Computed values

In experiments on W (Im-3m), the mean surface energy is 2.8 J/m² (solid-vapor surface).
Q: What does LDA on rescaled PBEsol geometries give for the (433) W surface (space group Im3̄m) (off-cut from (211), not reconstructed) (remark: not checked against measurements)?
A: The surface energy is 4.00 J/m².

Q: What does rev-vdW-DF2 give for the reaction Ru(chd)(CO)3* → Ru(chd)(CO)2* + CO* on Al-terminated RuAl(100) precovered with 22.3 Ru per nm² (1.61 nm² cell, chd: 1,3-cyclohexadiene) (remark: this method missed its lab check on clean surfaces' barriers; the barrier may be too high, as the path starts above the reactants' lowest state; the search may have missed a lower arrangement of the layer; it binds differently on the clean surface)?
A: The energy of the transition state less that on the clean surface, both relative to the gas is -3.99 eV.

Task: estimate the HISS result for Au on a lattice site (AuC) in diamond (C) (overall spin moment 3 μB when the defect charge is 0, 2 μB when it is -1) (remark: such values missed their lab check).
Answer: vertical emission energy if radiative (electron capture at charge 0) 1.99 eV, vertical photoionization energy (electron release from charge -1) 2.38 eV, vertical emission energy if radiative (hole capture at charge -1) 3.64 eV and vertical photoionization energy (hole release from charge 0) 4.03 eV

Task: estimate the ωB97M-V//ωB97X-D3(BJ) result for the gas-phase dissociation Nb(SiMe3)F4⁺ (rearranged) → NbF4⁺ + SiMe3 (remark: not checked against measurements).
Answer: dissociation energy at 0 K 3.34 eV